Calculated properties

We ran r2SCAN+DMFT at 600 K with no U on the anions, paramagnetic, at long wavelengths on Mg₃NiO₄ in No. 221 and found that its long-wave refractive index by DMFT is 1.797. We ran r2SCAN's bands fitted to HSE06's (with spin-orbit coupling) on KSn in No. 142 and found that its band gap of the bands used, in HSE06 with spin-orbit coupling is 1.20 eV.